Computed values

At the GGA-PBE level, GeSi4C4Sn (space group P3m1) (at 2 GPa) (remark: doubtful) shows a density of states within about 0.2 eV of the Fermi level of 0.187 states/eV per atom.
According to HSE06@PBE, Si2As3PO14 (space group P1) (-2% biaxial strain in the (001) plane) has a calculated band gap of 4.92 eV.
According to GGA-PBEsol, an isolated sheet of Bi$_{5}$SbSe$_{9}$ has a formation energy of -0.34 eV per atom.
At the PBE+D3(BJ) level, orthorhombic magnesium sulphate (space group Cmcm) shows an electron effective mass of 0.49 electron masses.